DFT results

Task: estimate the M05 result for Al2MgSe4 (space group R-3m).
Answer: computed band gap 3.3 eV

Q: What does HSE give for InB4NAs4 (space group R3m) (-2.4% biaxial strain in the (10-10) plane)?
A: The computed band gap is 1.0 eV.

Task: estimate the HSE result for MgHgSn2As3P (space group P1).
Answer: computed band gap 0.7 eV

Task: estimate the r²SCAN result for Br5Cs4Tl (space group I4) ((001) in-plane biaxial strain of +1%, no out-of-plane cell relaxation).
Answer: computed band gap 4.4 eV

As measured, ZnO (F-43m) has a band gap of 3.27 eV (zinc blende).
Task: estimate the HSE result for ZnO (space group F-43m).
Answer: computed band gap 2.4 eV

Q: What does HSE give for Cd3S2Se2Zn (space group Cm)?
A: The computed band gap is 1.9 eV.

Task: estimate the RS-DDH result for YAgGe2S4 (space group P2/m).
Answer: computed band gap 1.0 eV

Q: What does LDA (VWN) give for GaInSSe (space group R3m) ((0001) in-plane biaxial strain of -3%, no out-of-plane cell relaxation)?
A: The computed band gap is 0.9 eV.

Task: estimate the HSE result for InGaAlBN4 (space group I-4).
Answer: computed band gap 3.2 eV

Q: What does GGA-PBEsol give for TaPdS2 (space group P-6m2) (on the lattice of VPdS2)?
A: The computed band gap is 0.0 eV.

Q: What does HSE give for Br2F2RbSc (space group P4/mmm)?
A: The computed band gap is 5.1 eV.

Task: estimate the HSE result for C2SiTa (space group Pmn2_1).
Answer: computed band gap 0.0 eV

Task: estimate the HSE result for Pb3SeTe4Zn2 (space group R3m).
Answer: computed band gap 0.0 eV

Task: estimate the HSE result for Au2CuIr6Ta3 (space group Immm).
Answer: computed band gap 0.0 eV

Task: estimate the optB86b-vdW result for BaCaGe4Se10 (space group P1).
Answer: computed band gap 0.5 eV

Q: What does HLE16 give for Hg2STe (space group I-42d) (remark: doubtful: so small a gap may close between the k-points)?
A: The computed band gap is 0.0 eV.